Simulation summary

Q: What does DFT-r2SCAN give for Hf2CuZn3 (Pmm2)?
A: The V/N is 16.1 Å³ per atom.

Task: estimate the r2SCAN+U result for MgZnV4O10 (Amm2).
Answer: V/N 12.7 Å³ per atom

Task: estimate the r2SCAN+rVV10 result for CH3Cl (Cmc21).
Answer: V/N 11.2 Å³ per atom

Task: estimate the DFT-r2SCAN result for Ta3Nb3W2 (Pmmm).
Answer: V/N 17.4 Å³ per atom

Task: estimate the DFT-r2SCAN result for EuCoN3 (C2/m).
Answer: V/N 15.2 Å³ per atom

Task: estimate the DFT-r2SCAN result for BaFeSi3 (I4mm).
Answer: V/N 19.2 Å³ per atom

Q: What does r2SCAN+U give for Rb2USi3O9 (P63/m)?
A: The V/N is 16.0 Å³ per atom.

Task: estimate the DFT-r2SCAN result for Na3ReF8 (I4/mmm).
Answer: V/N 11.9 Å³ per atom

Q: What does DFT-r2SCAN give for Ce4AsS3 (I4/mmm)?
A: The V/N is 25.5 Å³ per atom.

Q: What does DFT-r2SCAN give for AgPH2S4 (P1)?
A: The V/N is 20.5 Å³ per atom.

Q: What does DFT-r2SCAN give for Hf2Ru3Si4 (C2/c)?
A: The V/N is 14.6 Å³ per atom.

Q: What does DFT-r2SCAN give for La2Pd4GaSi3 (P-4m2)?
A: The V/N is 18.6 Å³ per atom.